Computed values

Q: What does DFT (LDA) give for a neutral native Si interstitial in diamond cubic elemental silicon (No. 227) (32-atom simulation cell)?
A: The calculated widest gap near the Fermi level is 0.462 eV and the calculated gap between filled and empty levels is 0.000 eV.
In the lab, undoped Si (cubic, Fd-3m) shows a band gap of 1.12 eV (298 K).

Q: What does vdW-DF-C09 give for a neutral Mo vacancy in TaMoS4 (P-6m2) (24-atom cell, from the pure elements) (remark: doubtful: it includes the strain energy of another functional's geometry)?
A: The formation energy is 6.76 eV.